Simulation summary

Calculations on RuIr2Co (P4/mmm, no. 123) with PBEsol+DMFT yield a maximum long-time d-shell magnetic moment in the paramagnetic phase of 0.525 μ_B, a largest instantaneous d-electron local moment of 1.579 μ_B and a quasiparticle mass enhancement 1/Z of 1.419.
Calculations on Fe9AlGa2 (Immm, no. 71) with PBEsol+DMFT yield a maximum long-time d-shell magnetic moment in the paramagnetic phase of 2.252 μ_B and a largest instantaneous d-electron local moment of 2.562 μ_B.
Calculations on substitutional Ta on the Hf site in Hf2Zr3TiN6 (C2/m, no. 12) (1 in 6) with PBEsol+DMFT yield a maximum long-time d-shell magnetic moment in the paramagnetic phase of 0.131 μ_B and a largest instantaneous d-electron local moment of 1.428 μ_B.
With PBEsol+DMFT, we obtain for La2IrRhP2O2 (P-4m2) a maximum long-time d-shell magnetic moment in the paramagnetic phase of 0.163 μ_B and a largest instantaneous d-electron local moment of 1.196 μ_B.